formula, system, functional, remark, mean electrostatic potential at the upper layer's atoms minus the lower's [mV]
2L GaSe in the parallel AbbA BccB structure, "at -2% biaxial strain, sites lettered from the bottom, anions in capitals", HSE06 on r²SCAN+rVV10 geometries, not checked against measurements, -15.6